crystal & symmetry & case & method & remark & result \\
\hline
CaSi2O5 & P-1 & In substituting for Si (site 5 of 5), 1 in 8 & r2SCAN & - & substitution energy 6.98 eV \\
MoP2 & Cmc21, No. 36 & substitutional In on the Mo site, In doping level: 8.33% & r2SCAN & - & DOS near EF (about ±0.4 eV) 0.228 states/eV per atom \\
LiNb2O8Ta & P-1, No. 2 & - & PBEsol & - & one-third of the trace of the high-frequency dielectric tensor 5.511; isotropically averaged refractive index n(λ → ∞) 2.348 \\
Sb4SeTe5 & - & neutral Sb-on-Te antisite defect (site 1 of 3) in a sheet, calculated in a cell of 20 atoms & r2SCAN+rVV10 & doubtful & workfunction 5.06 eV \\
Ti3W3Al2 & R32 & Cr substituting for W, 1 in 12 & PBEsol & - & DOS near EF (about ±0.4 eV) 1.070 states/eV per atom \\
As2BiLa4Sb & P2/m, No. 10 & neutral missing La atom (next to 3 As, 1 Bi and 2 Sb), calculated in a cell of 32 atoms & MGGAC & - & DOS near EF (about ±0.4 eV) 0.183 states/eV per atom \\
AuFeZn & P4/nmm, No. 129 & (1 1 0) surface, 8.3 Å thick & SevenNet-l3i5 (machine-learned potential) & - & γ_surf 1.03 J/m^2 \\
Ge7Sn & Pm, No. 6 & substitutional P on the Ge site (site 14 of 14), P doping level: 3.57% & r2SCAN & - & DOS near EF (about ±0.4 eV) 0.134 states/eV per atom \\
Mo5NbW6 & Immm, No. 71 & - & PBEsol & without LO-TO splitting & highest Γ-point phonon frequency 273 cm⁻¹ \\
AlInP2 & I-42d, No. 122 & - & r2SCAN & - & unit-cell edge length a 5.688 angstrom; c-axis lattice parameter 11.30 angstrom \\
Hf3SSe7Zr & P3m1, No. 156 & substitutional Te on the Se site (site 7 of 7), 1 out of 21 & r2SCAN+D3(BJ) & - & substitution energy 0.93 eV \\
CoO & P63mc, No. 186 & - & PBEsol & not the ground state & net spin moment 0.57 μB/atom \\